DFT (r2SCAN) gives an In atom (bonded to 4 O; 3.67 Å from the defect) at an O vacancy with one H 2.5 Å away (charge -1; as H on metal; the missing O was bonded to 4 In; the metals nearest to the vacant site are In at 1.6 Å, In at 1.9 Å, In at 2.4 Å, In at 2.6 Å and Zn at 3.6 Å) in amorphous In-Zn oxide (In:Zn = 2:1) (remark: such values missed their lab check, which had only other elements; a learned potential made the glass; it may ionize in a larger cell; metals trap two of the electrons, and in HSE06 such forms are almost never as stable as charge +1) a ¹¹⁵In nuclear quadrupole coupling constant (C_Q) of 353 MHz and an asymmetry parameter of the nuclear quadrupole interaction of 0.21. r2SCAN+rVV10 predicts that a single Co adatom on Cu(100) with Pb in a quarter of its top layer (remark: the added element's arrangement is assumed) has an adatom–Cu bond length (shortest) at the lowest-barrier diffusion transition state of 2.27 Å, an elevation above the unadsorbed surface's outermost atom at the activated state of the easiest hop of 1.19 Å, a QTAIM (Bader) charge at the saddle point of the lowest-barrier hop of 0.15 e and an unsigned Hirshfeld spin moment of the adatom in the transition state for the easiest hop of 2.11 μ_B. harmonic transition-state theory on rev-vdW-DF2 predicts that the reaction Ir(C2H4)2(acac)* → Ir(CH3C(O)CC(CH3)O)(C2H4)2* + H* on Ir(211) precovered with 2.2 B per nm² (1.82 nm² cell, acac: acetylacetonate) (remark: this method missed its lab check on clean surfaces' barriers; may be too fast, as any rise to the separated fragments isn't counted) has a log10 of the reactive uptake coefficient per gas-surface collision at T = 300 °C of 0.0. hybrid DFT (HSE06) predicts that lithium incorporated on the gallium sublattice (Li_Ga) in monoclinic Ga2O3 (charge -1, spin 1/2, on the Ga site with 4 O at a mean 1.84 Å, about Cs symmetry, nucleus: Ga with 6 O at 1.93 to 2.10 Å, 2.01 Å from the atom with the most spin, mean of 2 alike) (remark: the isotropic part lacks core polarization) has a principal value of A(⁶⁹Ga) closest to zero of -66.5 MHz, an intermediate-magnitude principal value of the ⁶⁹Ga hyperfine tensor of -66.7 MHz and a largest-magnitude principal value of the ⁶⁹Ga hyperfine tensor of -69.3 MHz. RPBE predicts that palladium cluster (n = 5) on a bare RuO2(110) substrate (most stable structure located, not reacted with the substrate) (remark: the same calculation in r2SCAN+rVV10 missed its lab check; the slab's magnetism may be an artefact; this method wrongly makes the bulk metal magnetic) has an energy per metal atom referenced to the bulk phase of the metal of 0.80 eV. ωB97X-D3(BJ) predicts that the transition state of the gas-phase oxidative addition RhCl3 + CH3CH2I → Rh(C2H5)Cl3I (singlet path) has an imaginary frequency magnitude of 192 1/cm, a length of the additional Rh-C bond between the two reactants of 2.48 Å, a Mayer bond order for the additional inter-reactant Rh-C bond of 0.17, a length of the additional Rh-H bond between the two reactants of 2.09 Å, a Mayer bond order for the additional inter-reactant Rh-H bond of 0.13 and a Hirshfeld charge of the first reactant fragment of -0.21 e. PBEsol on r2SCAN geometries gives osmium incorporated on the titanium sublattice (Os_Ti) in TiSi2 (Fddd, no. 70) (Δμ_i ≤ 0 and vacancy E_f ≥ 0 as the only bounds on the rich limits, no limits from other compounds) (remark: not checked against measurements) an Os impurity formation energy in the Ti-rich limit, referenced to bulk Os of 0.76 eV and an Os impurity formation energy in the Si-rich limit, referenced to bulk Os of -1.25 eV. rev-vdW-DF2 predicts that the reaction Mo((CH3)3CN)2(N(CH3)2)2* → Mo((CH3)3CN)2(CH3NCH2)(N(CH3)2)* + H* on Mo(321) precovered with 7.8 H per nm² (1.67 nm² surface supercell) (remark: this method missed its lab check on clean surfaces' barriers; the clean surface's value is doubtful) has a transition-state destabilization relative to the clean surface, both energies referenced to the gas (positive = less stable) of 0.77 eV. DFT (r2SCAN) gives a single H trapped at an O vacancy in amorphous In–Si–O with an In:Si cation ratio of 5:1 (averaged over sites) (remark: a learned potential made the glass; not checked against measurements; in r2SCAN it would probably ionise first at some sites) a lowest elementary-step barrier for H leaving a metal to become a hydroxyl, charge +1 of 1.15 eV and an E_a,min of a single metal-to-metal H hop, q = +1 of 1.34 eV. ωB97M-V/SMD//B3LYP-D4 gives the Si-Ge bond-breaking step in wet etching of SiGe (modeled by the Si(GeH3)(OH)2-GeH3 cluster) by liquid water (in water alone, 1 additional explicit solvent water, direct route with no adduct) (remark: this method missed its lab check) a ΔE_elec of the reactant complex vs. separated reactants of -35.8 kJ mol⁻¹, an electronic energy of the first transition state relative to the separated reactants (Si-O forms, Si-Ge breaks and H transfer) of 53.5 kJ/mol, a ΔE_elec of the intermediate (bond ruptured, new substituent on the central atom) relative to infinitely separated reactants of 38.1 kJ mol⁻¹, a ΔE(TS2, H transfer) relative to separated reactants of 40.7 kJ mol⁻¹ and a ΔE_elec of the product complex vs. separated reactants of -118.5 kJ mol⁻¹. DFT-PBEsol gives the band of the O-H stretch of weakly hydrogen-bonded OH bonded to Hf and Si (one mode per cell) at the reacting site after the step O-H* + O-Hf(OMe)3* → (O)2Hf(OMe)2* + MeOH (earlier: Hf(OMe)4 monomer binds at O-H and loses OMe as MeOH) on amorphous SiO2 surface with 4.1 OH groups per nm² (1.5 nm² supercell) (remark: such values missed their lab check in r2SCAN+rVV10; one small patch, and a learned potential made the glass; the product may have lower forms) a harmonic frequency of 3553 1/cm. HSE06 + one-dimensional multiphonon theory predicts that a vacancy of O next to interstitial H in monoclinic HfO2 (P21/c) (on the O site with 3 Hf neighbours at a mean 2.08 Å, net spin 1 μB at charge +2 and 0 μB at charge +1, in a metastable form at charge +1) (remark: one charge is never the lowest (negative U); the pair isn't bound at some charges; other routes probably dominate; such values missed their lab check badly, and real capture can be far faster) has a direct nonradiative multiphonon electron capture cross section at T = 300 K, initial charge state +2 of 2.3e-16 cm², a direct nonradiative multiphonon electron capture cross section at T = 150 K, initial charge state +2 of 1.8e-16 cm², a direct nonradiative multiphonon electron capture cross section at T = 450 K, initial charge state +2 of 3.2e-16 cm², an electron capture coefficient C_n at 300 K by direct multiphonon capture, initial charge state +2 of 2.1e-09 cm³/s and an E_a of the electron capture cross section around 300 K, defect initially in charge state +2 of 0.02 eV. RPBE gives interstitial O next to a vacancy of Mo in Al8Mo3 (C2/m) (vacancy on the 2a Mo site, cell with β = 101°) (remark: not checked against measurements) a relative formation energy of O (most stable site = 0) under extreme Al-rich conditions, at which a native defect forms at no energy cost of 0.00 eV, a relative formation energy of O (most stable site = 0) under extreme Mo-rich conditions, at which a native defect forms at no energy cost of 0.87 eV and an E_f − E_f,min for O sites at mid-range chemical potentials of 0.00 eV. rev-vdW-DF2 predicts that CHF3 adsorbed on bare Al(111) (coverage 0.91 per nm², intact) (remark: the same calculation in r2SCAN+rVV10 missed its lab check) has an adsorption energy (negative if bound) of -0.15 eV. optB88-vdW//rev-vdW-DF2 predicts that the dissociation of adsorbed CH3CCHC(CH2)O into adsorbed CH2C(O)CHC and CH3 on the Al-terminated Ni2Al3(10-11) surface (remark: not checked against measurements) has a reaction energy at infinite separation of the adsorbed species of -0.93 eV. DFT (r2SCAN) predicts that a Ga atom (bonded to 4 O; 3.67 Å from the defect) at an O vacancy holding one H (charge -1; as H on metal; the missing O was bonded to 3 Ga; nearest metals Ga at 2.0 Å, Ga at 2.0 Å, Ga at 2.6 Å, In at 3.2 Å and Ga at 3.3 Å) in amorphous In-Ga oxide (In:Ga = 1:2) (remark: not checked against measurements; a learned potential made the glass; metals trap two of the electrons, and in HSE06 such forms are almost never as stable as charge +1; without the cell's charged background, about 0.2 eV higher per unit of positive charge; with the core hole its sign may differ) has a Ga 1s binding energy shift in the initial-state approximation, relative to the Ga mean in the pristine film of -0.06 eV and a ΔE_B(Ga 1s, initial state) with respect to the same site in the defect-free cell of -0.10 eV.